Calculated properties

ScZnGaO4 (R3m), neutral O monovacancy (next to 1 Ga and 3 Sc), 28-atom simulation cell, with respect to the elemental phases by DFT (PBE) (remark: doubtful: it includes the strain energy of another functional's geometry) => formation energy 4.7 eV
InSc2N3 (10-10) surface (P-3m1), slab thickness = 8.4 Å by DFT (LDA) (remark: doubtful: it includes the strain energy of another functional's geometry) => surface formation energy 3.0 J m-2
Ta2NbGe6 (C222), (001) surface, 13.6 Å film by PET-OMAD-S (machine-learned potential) => surface formation energy 1.8 J m-2
CsAgBr2 (P2_1/m), Te replacing Br (4-fold site), substitution level 1/16 by BLYP => net spin magnetization integrated over the cell 0.999 Bohr magnetons, maximum atom-resolved spin moment 0.316 Bohr magnetons
Al2PAs (11-20) surface (R3m), slab thickness = 3.9 Å by DFT (r2SCAN) => electron affinity (EA) 3.7 eV
SnGe2SeTe2 (P3m1), neutral interstitial Te, 24-atom supercell by WC => computed energy gap between occupied and unoccupied states 0.000 eV
Sn3SeTe2 (10-10) surface (P-3m1), slab thickness = 3.8 Å by DFT (r2SCAN) => E_vac − EF 4.4 eV
HfZrO4 (HZO) (P2_1/m), (010) face, slab thickness = 7.2 Å by DFT (PBEsol) => average nearest-neighbor distance 2.006 angstrom, vertical distance between the film's topmost and bottommost nuclei 5.656 angstrom, minimum atomic pair distance r_min 1.986 angstrom
Si3Sn2C (P321) by GLLB-SC => computed electronic band gap 0.9 eV
PdNi (11-20) surface (R-3m), slab thickness = 6.6 Å by DFT (PBEsol) => average nearest-neighbor distance 2.479 angstrom, vertical distance between the film's topmost and bottommost nuclei 5.323 angstrom, minimum atomic pair distance r_min 2.369 angstrom
InAlPSb (P3m1), Pb replacing In, substitution level 1/9 by DFT (r2SCAN) => energy of substitution 1.4 eV
Sc2InAlN4 (R-3m) by DFT (PBEsol) => Debye temperature from elastic wave velocities 708.8 K
Ba3In2O6 (101) surface (I4/mmm), slab thickness = 4.1 Å by DFT (PBEsol) => average nearest-neighbor distance 2.227 angstrom, vertical distance between the film's topmost and bottommost nuclei 3.483 angstrom, minimum atomic pair distance r_min 2.066 angstrom
vacancy-ordered double perovskite rubidium hexachlorotellurate (111) surface, slab thickness = 12.2 Å by SevenNet-l3i5 (machine-learned potential) => surface formation energy 0.0 J m-2
LiCuO (110) surface (I4/mmm), slab thickness = 6.0 Å by RPBE (remark: doubtful: it includes the strain energy of another functional's geometry) => surface formation energy 0.3 J m-2
YCI, Te replacing I in a sheet, substitution level 1/8 by MACE-MPA-0 (machine-learned potential) => energy of substitution 1.0 eV
TiZr2N3 (P-3m1), neutral B interstitial, 24-atom supercell by DFT (PBE) => electronic density of states near the Fermi level (within about 0.4 eV) 0.367 states/eV per atom
In2GaSbAs2 (P3m1), Cd replacing Ga, substitution level 1/4 by PET-MAD-S 1.6 (machine-learned potential) => energy of substitution 0.8 eV
zinc-blende CdS (F-43m) by PW91 => computed lowest direct band-gap energy E_dir 1.037 eV; vs experimental value: band gap 2.42 eV (sphalerite, 298 K)
TaCu (R-3m), (11-20) surface, 7.0 Å film by DFT (PBE) => surface formation energy 1.9 J m-2
CaAg2P2 (I4/mmm), neutral Ag monovacancy, 25-atom supercell by DFT (PBE) => electronic density of states near the Fermi level (within about 0.4 eV) 0.276 states/eV per atom
WC-type molybdenum monocarbide by DFT (LDA) => electronic density of states near the Fermi level (within about 0.2 eV) 0.213 states/eV per atom, mean Fermi velocity ⟨vF⟩ 5.610 10⁵ m/s
Fe2PtPd (110) surface (Pmmm), slab thickness = 6.5 Å by DFT (PBEsol) => average nearest-neighbor distance 2.595 angstrom, vertical distance between the film's topmost and bottommost nuclei 4.357 angstrom, minimum atomic pair distance r_min 2.581 angstrom
GaAl2BP4 (Pmm2), Ge replacing B, substitution level 1/4 by PBEsol+D3 (remark: doubtful: it includes the strain energy of another functional's geometry) => energy of substitution -0.5 eV
HfSSe (P2/m), sheet, 1 layer by PBE+D3(BJ) => cleavage energy Ecl 0.4 J m-2
Y2ScGaN4 (010) surface (Cm), slab thickness = 8.1 Å by DFT (r2SCAN) => surface formation energy 2.2 J m-2
LuAlO3 (LuAP) (R3c), (11-20) face, slab thickness = 5.2 Å by PBE+D4 => electron affinity (EA) 2.6 eV
Al3BAs4 (P-43m) by DFT (r2SCAN) => mixing enthalpy with respect to F-43m BAs and F-43m AlAs 144.4 meV per atom
V3BiSb (R-3m) by SCAN => electronic density of states near the Fermi level (within about 0.4 eV) 0.811 states/eV per atom
MgHg2 (110) surface (I4/mmm), slab thickness = 8.3 Å by DFT (PBEsol) => computed electronic band gap 0.0 eV; vs experimental value: bulk MgHg2 (tI6 (MoSi2), I4/mmm): band gap 0 eV (a metal, no gap)
LiNiP, (100) film, about 8 Å thick (on the ordered crystal's own axes), with Ag for the outermost Li by DFT (PBE) => average nearest-neighbor distance 2.313 angstrom, vertical height h between the lowest and highest atoms 5.957 angstrom, minimum distance d_min from a substitution site to any atom in the rest of the slab 2.469 angstrom
α-cristobalite silica (P4_12_12), Ge replacing Si, substitution level 1/8 by PBE0@PBE => computed width of the largest electronic gap close to EF 7.665 eV, computed energy gap between occupied and unoccupied states 7.665 eV; vs experimental value: undoped SiO2 (amorphous, fused silica): band gap 8.7 eV